First-principles data

At the PET-OMat-S (machine-learned potential) level, Ta3NbW2Ag2 [Pmm2] shows a V/N of 18 Å³/atom.
At the DFT-r2SCAN level, Bi₂Cu₂Ba [P4/nmm] shows a V/N of 26 Å³/atom.